{"formula": "Cu (copper)", "sg": "Fm3̄m", "case": "Au solute atom at the (111) surface, vicinal (332) face without reconstruction, 11.7 Å terraces separated by close-packed B ledges (triangular microfacets), one Au solute per 7.6 Å of ledge, replacing an outermost-layer Cu atom at the centre of the terrace", "xc": "GGA-PBEsol", "remark": "converged only to about 0.04 eV", "work function minus that of the bare surface [eV]": 0.07}